Computed values

Ti<sub>2</sub>Ga<sub>2</sub>Al [No. 83] / r²SCAN / bulk modulus: 120 GPa
SrIn<sub>2</sub>S<sub>4</sub> [No. 70] / r2SCAN+rVV10 / theoretical least direct gap: 2.67 eV
SnC<sub>5</sub>ONH<sub>4</sub>SCl [No. 2] / r2SCAN+rVV10 / electrons per atom (filled shells, S 3p): 4.2 / band centre from the valence band top (filled shells, S 3p): -2.62 eV / electrons per atom (filled shells, Cl 3p): 5.5 / band centre from the valence band top (filled shells, Cl 3p): -2.41 eV
Cs<sub>2</sub>NaInH<sub>6</sub> [No. 225] / r2SCAN with spin–orbit coupling / valence spin splitting: 0.00 meV / valence spin splitting coefficient α: 0.00 eV Å / conduction spin splitting: 0.00 meV / conduction spin splitting coefficient α: 0.00 eV Å
ZrPdAg [No. 194] / r²SCAN / formation energy: -0.42 eV/atom
NaCo2InF8 [Cmmm] / r2SCAN+U / quadrupole coupling size (Co): 95.6 MHz / highest NQR line (Co): 20.5 MHz / field gradient Vzz (In): 5.03 ×10²¹ V/m² / field gradient's asymmetry (In): 0.39 / quadrupole coupling size (In): 93.9 MHz / highest NQR line (In): 15.5 MHz
La5SbSe4 [Immm] / r2SCAN+rVV10 / mean Bader basin volume (La): 23.8 Å³ / mean Bader basin volume (Sb): 41.2 Å³ / mean Bader basin volume (Se): 33.6 Å³
Bi<sub>3</sub>PSe<sub>3</sub> [No. 11] / r2SCAN+rVV10 / nearest neighbours (Bi–Se): 2.66 Å / nearest neighbours (Bi–P): 2.75 Å
BaMg<sub>2</sub>ZnSe<sub>4</sub> [No. 63] / r2SCAN+rVV10 / formation energy: -1.47 eV/atom
Ba<sub>2</sub>AgAu<sub>4</sub>Ga<sub>3</sub> [No. 115] / r²SCAN / interband ε2 (3 eV): 5.3 / interband ε2 (5 eV): 5.9
ZrNbBi [No. 139] / r²SCAN / electrons per atom (filled shells, Zr 4d): 3.2 / band centre from the Fermi level (filled shells, Zr 4d): -2.05 eV / electrons per atom (filled shells, Nb 4d): 4.3 / band centre from the Fermi level (filled shells, Nb 4d): -1.91 eV / electrons per atom (filled shells, Bi 6s): 1.5 / band centre from the Fermi level (filled shells, Bi 6s): -12.00 eV
K<sub>3</sub>TlTh<sub>2</sub>S<sub>6</sub> [No. 12] / HSE / theoretical least direct gap: 2.48 eV / theoretical band gap with spin-orbit coupling: 2.15 eV / theoretical least direct gap with spin-orbit coupling: 2.46 eV